| Compound | Symmetry | System | Theory | Remark | net magnetization [μB per atom] | experimental value |
|---|---|---|---|---|---|---|
| (100) SrCo₂Ga₂ surface | P4/nmm, tetragonal | 8.3 Å thick film | GGA-PBEsol | - | 0.18 | - |
| (110) Sc₂IrCo surface | Fm3̄m, cubic | 4.4 Å thick film | r²SCAN | - | 0.22 | - |
| (0001) Ru₂Co surface | P3̄m1, trigonal | 6.3 Å thick film | DFT-LDA | - | 0.20 | - |
| IrCo₂Ni₂Al₅ | P4mm, tetragonal | - | optB86b-vdW+SOC | - | 0.11 | - |
| FeF₂ | C2/m, monoclinic | - | DFT-LDA | not the ground state | 1.33 | FeF2 (amorphous): saturation moment per atom 1.3 μB (film, approximate; saturated at high field, below 21 K, magnetization) |
| MoCu₅ | R32, rhombohedral | - | HSE | - | 0.41 | - |
| Mn₅CoNi₄ | P4/m, tetragonal | - | EV93 | - | 2.28 | - |
| Mg₂CoBr₆ | P3̄1m, trigonal | - | HSE | - | 0.33 | - |
| NiCu | Pnma | - | GGA-PBEsol | - | 0.08 | - |
| (010) fergusonite TbNbO₄ surface | - | 5.5 Å thick film | GGA-PBEsol | - | 1.00 | - |
| (110) Ir₂Co₃ surface | I4/mmm, tetragonal | 7.5 Å thick film | r²SCAN | - | 1.45 | - |
| MnFe₃PtPd | - | film with its surfaces parallel to the (110) planes, ~8 Å thick, indexed on the ordered crystal's axes, outermost Mn replaced by Ni | HSE | - | 2.14 | - |
| MnPtRhPd₆ | Cm, monoclinic | - | DFT-LDA | not the ground state | 0.45 | - |
| W₄Mo₄CoNi | P1, triclinic | - | r²SCAN | - | 0.21 | - |
| CoCuAl | P21/m | (100) surface, 11.5 Å film | DFT-LDA | - | 0.41 | - |
| SmNbO₄ | C2/c, monoclinic | - | MVS | - | 0.83 | - |
| Sr₃FeSn₂O₉ | P3̄m1, trigonal | - | LDA+U | - | 0.27 | - |
| (001) TaTi₂O₆ surface | P4₂/mnm, tetragonal | 4.5 Å thick film | HSEsol | - | 0.11 | - |
| TiMn₂O₆ | P3̄1m, trigonal | - | DFT-LDA | not the ground state | 0.67 | - |
| Mn₄Al₃ | - | film with its surfaces parallel to the (001) planes, approximately 10 Å thick, {100} in cubic notation, with cadmium replacing the outermost aluminum | TASK | - | 1.88 | - |
| Sc2Co3Ga | P63/mmc | - | r2SCAN+rVV10 | - | 0.64 | - |
| (112̄0) LaFe surface | R3̄m, rhombohedral | 5.9 Å thick film | r²SCAN | - | 0.89 | - |
| (101̄0) Co₅Ni surface | P6̄2m, hexagonal | 14.8 Å thick film | GGA-PBEsol | - | 1.49 | - |
| NiTi₂O₅ | Cmcm, orthorhombic | - | HISS | - | 0.25 | - |